At the r²SCAN level, Ag2LaSe6Sr2Y [Cm] shows a mh* (harmonic average over directions) of 0.430 m0, a G_VRH of 24.74 GPa, a modulus of elasticity (Hill average) of 63.90 GPa, a ν_VRH of 0.292 and an aggregate compressional wave velocity VP of 3.888 km/s.
According to r2SCAN+SOC, Au2In2S3Se [C2] (remark: doubtful) has a mh* (harmonic average over directions) of 1.071 m0.